Computed values

LDA predicts that a neutral H vacancy (4-fold site) in ScCoH3 (Cmcm, no. 63) (40-atom simulation cell, with respect to the elemental phases) (remark: doubtful: it includes the strain energy of another functional's geometry) has an energy of formation of 1.14 eV.
PBEsol predicts that a neutral H vacancy in K2NaRhH6 (P-3m1, no. 164) (simulation box of 30 atoms) has a M_tot per cell of 1 μ_B and a max. atomic spin moment ms of 0.155 μ_B.
HSE06 predicts that Mg2AgGaS4 (I-42m, no. 121) has a calculated bandgap energy of 3.31 eV.
MS1 gives AuAgIn4 (P4/mmm) a DOS within ~0.4 eV of EF of 0.325 states/eV per atom.